First-principles data

[PBE] Fe₂Ru₃Ni₃ (Pmmm), +2.4% uniaxial strain along [010], other dimensions held: density of states within about 0.2 eV of the Fermi level = 1.111 states/eV per atom, spin polarisation near the Fermi level = 1.86 %, largest spin moment on one atom = 2.443 μB
[PBEsol] omega-Ta (P6/mmm) (remark: doubtful: the average over energy may be far from the value at the Fermi level itself, and can even change the other way): density of states within about 0.2 eV of the Fermi level = 1.037 states/eV per atom
[PW91] TiTaWMo (Cmm2): density of states within about 0.2 eV of the Fermi level = 1.024 states/eV per atom
[AM05] Ti4HfCN4 (R3m), -2.25% biaxial strain in the (0001) plane, other dimensions held: density of states within about 0.2 eV of the Fermi level = 0.330 states/eV per atom
[PBE] Ba₂TiTaO₆ (P4/mmm), +1.12% shear strain between [100] and [001]: density of states within about 0.2 eV of the Fermi level = 0.237 states/eV per atom, energy relative to the unstrained cell = 0.518 meV/atom, shear stress = 1.080 GPa
[PBE+D3(BJ)] Ca₂O (R-3m), on the lattice of Ca2N: density of states within about 0.2 eV of the Fermi level = 0.461 states/eV per atom, mean Fermi velocity = 2.816 10⁵ m/s
[SCAN] Sn₄C₃Ge (P3m1): density of states within about 0.2 eV of the Fermi level = 0.229 states/eV per atom
[PBE] CoAl₂ (I4/mmm): density of states within about 0.2 eV of the Fermi level = 0.493 states/eV per atom, mean Fermi velocity = 3.210 10⁵ m/s, shear modulus (Hill average) = 64.95 GPa, Young's modulus (Hill average) = 169.1 GPa, Poisson's ratio (Hill average) = 0.302